Simulation summary

compound  symmetry  case  theory  remark  result
Ba2ZrTiO6  No. 225  +1.6% (110) biaxial strain  DFT (r2SCAN)  -  strain energy 7.416 meV atom⁻¹; mean in-plane stress (negative in compression) 5.259 GPa
Sc3InAlN5  Cm  +2.4% biaxial strain in the (100) plane  SevenNet-l3i5+D3(BJ) (machine-learned potential)  -  strain energy 15.28 meV atom⁻¹; mean in-plane stress (negative in compression) 8.998 GPa
ordered Si0.5Ge0.5  No. 6  -3% [001] uniaxial strain, lateral dimensions fixed  Tersoff (force field)  -  strain energy 10.40 meV atom⁻¹; uniaxial normal stress (compression negative) -5.294 GPa
Hf2ZrTi2N5  No. 139  +0.75% (001) biaxial strain  PET-OMat-S (machine-learned potential)  -  strain energy 2.142 meV atom⁻¹; mean in-plane stress (negative in compression) 4.054 GPa
NaCd  Pmmn  -2.4% uniaxial strain along [100]  MACE-MPA-0 (machine-learned potential)  doubtful: it relaxed to a cell whose proportions differ from the given one's by over 8%  strain energy 0.324 meV atom⁻¹; uniaxial normal stress (compression negative) -0.175 GPa
RhCu2Al6  C2/m  -2% uniaxial strain along [100]  DFT-PBE  -  strain energy 2.657 meV atom⁻¹; uniaxial normal stress (compression negative) -2.587 GPa
vanadium(III) oxide bromide  -  nanosheet, +4% uniaxial strain along the shortest lattice vector, other dimensions fixed  CHGNet 0.3.0 (machine-learned potential)  -  strain energy 6.528 meV atom⁻¹; uniaxial stress as force per unit width (positive for tension) 2.436 N/m
KCO2  No. 55  applied [010]–[001] shear of +4.5%  DFT-PBE  -  strain energy 0.497 meV atom⁻¹; σ_shear 0.234 GPa
Li2NbBiO6  No. 148  -1% (11-20) biaxial strain  PET-MAD-S 1.6 (machine-learned potential)  -  strain energy 2.026 meV atom⁻¹; mean in-plane stress (negative in compression) -2.942 GPa
KCrAs2O7  No. 5  -4.5% (001) biaxial strain, out-of-plane dimension fixed  SevenNet-0 (machine-learned potential)  -  strain energy 25.45 meV atom⁻¹; mean in-plane stress (negative in compression) -5.223 GPa
LaRe3Si2  No. 191  +1% (0001) biaxial strain  DFT-PBEsol  doubtful  strain energy 3.261 meV atom⁻¹
NaBaHfBiO6  No. 216  under uniaxial strain of -2.25% in the [110] direction  DFT (r2SCAN)  -  strain energy 4.992 meV atom⁻¹; uniaxial normal stress (compression negative) -4.976 GPa
wurtzite AlAs  P63mc  +0.75% uniaxial strain along [1-100]  GFN1-xTB (tight binding)  -  strain energy 0.297 meV atom⁻¹; uniaxial normal stress (compression negative) 0.594 GPa
BiOF  R-3m  -2.4% biaxial strain in the (0001) plane  SevenNet-l3i5 (machine-learned potential)  -  strain energy 7.999 meV atom⁻¹; mean in-plane stress (negative in compression) -3.351 GPa
Ti3Pt3Ge2Si  No. 119  +4.5% (001) biaxial strain, out-of-plane dimension fixed  PET-OMAD-S (machine-learned potential)  -  strain energy 68.07 meV atom⁻¹; mean in-plane stress (negative in compression) 12.93 GPa
WNb2VO8  Pm  +3% uniaxial strain along [100]  PET-OMat-S (machine-learned potential)  doubtful: it relaxed to a cell whose proportions differ from the given one's by over 8%  strain energy 3.806 meV atom⁻¹; uniaxial normal stress (compression negative) 3.522 GPa